Simulation summary

With DFT-r2SCAN, we obtain for the (110) surface of PtPd4Cu4 (I4/mmm) (11.4 Å film) a mean distance to the nearest neighbour of 2.616 Å, a distance between the film's outermost nuclei of 9.470 Å and a shortest distance between two atoms of 2.570 Å.

With DFT-PBEsol, we obtain for the CrPd3Cu3(0001) surface (#176) (film thickness 8.8 Å) (remark: not the ground state) a mean distance to the nearest neighbour of 2.544 Å, a distance between the film's outermost nuclei of 6.601 Å and a shortest distance between two atoms of 2.537 Å.

Calculations on the (100) surface of Mg2YIn3 (Cmmm) (6.8 Å film) with DFT-r2SCAN yield a mean distance to the nearest neighbour of 3.120 Å, a distance between the film's outermost nuclei of 4.868 Å and a shortest distance between two atoms of 3.071 Å.

With HSE06+D3, we obtain for a 2D sheet of ordered W0.5Mo0.5S0.5Se1.5 (#11) (1L) a mean distance to the nearest neighbour of 2.447 Å, a height between the outermost atoms of 3.367 Å, a lattice constant a of 3.237 Å and a lattice constant b of 5.600 Å.

With DFT-r2SCAN, we obtain for the (101) surface of MgPd5Ag4 (P4/mmm) (12.3 Å film) a mean distance to the nearest neighbour of 2.716 Å, a distance between the film's outermost nuclei of 11.50 Å and a shortest distance between two atoms of 2.627 Å.

With r²SCAN+D3(BJ), we obtain for a 2D sheet of Zr2VSe6 (#148) (2L) a mean distance to the nearest neighbour of 2.576 Å, a height between the outermost atoms of 9.262 Å and a mean spacing of the layers of 6.145 Å.

With DFT-PBEsol, we obtain for a (010) film of Ca6Pt5Ag (about 7 Å thick ({110} on the underlying cubic axes), with Mg for the outermost Ca) a mean distance to the nearest neighbour of 2.804 Å, a height between the outermost atoms of 4.509 Å and a distance from a replaced site to the nearest atom of the rest of the film of 2.802 Å.

With r²SCAN+rVV10, we obtain for a 2D sheet of ordered Sn0.5Ge0.5S0.5Se0.5 (#11) (2L) a mean distance to the nearest neighbour of 2.518 Å, a height between the outermost atoms of 19.34 Å and a mean spacing of the layers of 11.18 Å.

With DFT-r2SCAN, we obtain for the V4Pd(010) surface (#69) (film thickness 4.2 Å) a mean distance to the nearest neighbour of 2.482 Å, a distance between the film's outermost nuclei of 2.188 Å and a shortest distance between two atoms of 2.397 Å.

With DFT-r2SCAN, we obtain for the (100) surface of LaRhGeO (P4/nmm) (6.2 Å film) a mean distance to the nearest neighbour of 2.335 Å, a distance between the film's outermost nuclei of 4.192 Å and a shortest distance between two atoms of 2.286 Å.

Calculations on the HfZr4C4(001) surface (#87) (film thickness 9.3 Å) with DFT-r2SCAN yield a mean distance to the nearest neighbour of 2.244 Å, a distance between the film's outermost nuclei of 7.033 Å and a shortest distance between two atoms of 2.219 Å.

With DFT-r2SCAN, we obtain for the Au8Zn2Sn(100) surface (#12) (film thickness 21.2 Å) a mean distance to the nearest neighbour of 2.672 Å, a distance between the film's outermost nuclei of 19.98 Å and a shortest distance between two atoms of 2.507 Å.

With DFT-r2SCAN, we obtain for the NbW2Mo4(100) surface (#107) (film thickness 7.9 Å) a mean distance to the nearest neighbour of 2.642 Å, a distance between the film's outermost nuclei of 6.238 Å and a shortest distance between two atoms of 2.547 Å.

Calculations on the LaY3S6(010) surface (#11) (film thickness 7.9 Å) with DFT-HSE06 yield a mean distance to the nearest neighbour of 2.635 Å, a distance between the film's outermost nuclei of 6.816 Å and a shortest distance between two atoms of 2.524 Å.

With DFT-PBEsol, we obtain for a (010) film of Hf2TiIrO8 (about 10 Å thick ({110} on the underlying tetragonal axes), with Se for the outermost O) a mean distance to the nearest neighbour of 2.010 Å, a height between the outermost atoms of 11.19 Å and a distance from a replaced site to the nearest atom of the rest of the film of 2.441 Å.

With DFT-PBEsol, we obtain for the (110) surface of Au3Ge2 (P-1) (8.9 Å film) a mean distance to the nearest neighbour of 2.528 Å, a distance between the film's outermost nuclei of 7.597 Å and a shortest distance between two atoms of 2.484 Å.

With DFT-r2SCAN, we obtain for the Ba2Si(001) surface (#62) (film thickness 10.0 Å) a mean distance to the nearest neighbour of 3.293 Å, a distance between the film's outermost nuclei of 8.456 Å and a shortest distance between two atoms of 3.237 Å.

Calculations on the (100) surface of USi2 (I41/amd) (5.8 Å film) with DFT-r2SCAN yield a mean distance to the nearest neighbour of 2.481 Å, a distance between the film's outermost nuclei of 4.198 Å and a shortest distance between two atoms of 2.306 Å.

Calculations on the LaPdZnGe2(100) surface (#119) (film thickness 4.2 Å) with DFT-r2SCAN yield a mean distance to the nearest neighbour of 2.596 Å, a distance between the film's outermost nuclei of 2.441 Å and a shortest distance between two atoms of 2.467 Å.

Calculations on the Ni6Zn2N(111) surface (#225) (film thickness 8.3 Å) with DFT-r2SCAN yield a mean distance to the nearest neighbour of 2.001 Å, a distance between the film's outermost nuclei of 6.614 Å and a shortest distance between two atoms of 1.823 Å.

With DFT-r2SCAN, we obtain for a 2D sheet of ordered SnSe0.75S1.25 a mean distance to the nearest neighbour of 2.612 Å, a height between the outermost atoms of 3.230 Å, a lattice constant a of 7.466 Å, a lattice constant b of 12.92 Å, a mean distance from S to its 3 nearest neighbours of 2.589 Å and a mean distance from Se to its 3 nearest neighbours of 2.694 Å.

Calculations on the Sn2BiSbSe5(010) surface (#8) (film thickness 11.7 Å) with DFT-r2SCAN yield a mean distance to the nearest neighbour of 2.694 Å, a distance between the film's outermost nuclei of 9.306 Å and a shortest distance between two atoms of 2.568 Å.

With DFT-PBEsol, we obtain for the Tb2Fe2CSi2(010) surface (#12) (film thickness 7.8 Å) a mean distance to the nearest neighbour of 2.107 Å, a distance between the film's outermost nuclei of 5.876 Å and a shortest distance between two atoms of 1.737 Å.

With DFT-HSE06, we obtain for the (100) surface of BaMgBiF (P4/nmm) (13.9 Å film) a mean distance to the nearest neighbour of 2.735 Å, a distance between the film's outermost nuclei of 11.91 Å and a shortest distance between two atoms of 2.494 Å.